Computed values

## Y3CeO4 (Amm2), at 15 GPa
GGA-PBE results
lattice parameter a: 3.611 Å
unit-cell edge length b: 7.266 Å
unit-cell parameter c: 10.32 Å
volumetric mass density: 5.774 g/cm³
mean nearest-neighbor separation: 2.209 Å
mean Y-site bond distance (CN = 4): 2.211 Å

## Ba2La2Cr4O11 (#65)
PBE+U results
lattice parameter a: 8.023 Å
unit-cell edge length b: 15.74 Å
unit-cell parameter c: 3.973 Å